Calculated properties

formula, space group, case, functional, result
Pb2ZrTiO6, R3m, Mn(Ti), r²SCAN, "net atomic charge of Mn from Bader analysis, defect charge state +3 2.10 e; net atomic charge of Mn from Bader analysis, defect charge state 0 2.02 e; net atomic charge of Mn from Bader analysis, defect charge state -1 1.84 e; net atomic charge of Mn from Bader analysis, defect charge state -2 1.54 e"
ZnTe, F-43m, Mn on Zn's site, r²SCAN+rVV10, "net atomic charge of Mn from Bader analysis, defect charge state 0 0.96 e"
rutile GeO2, P4_2/mnm, Mn(Ge), r²SCAN, "net atomic charge of Mn from Bader analysis, defect charge state 0 2.06 e"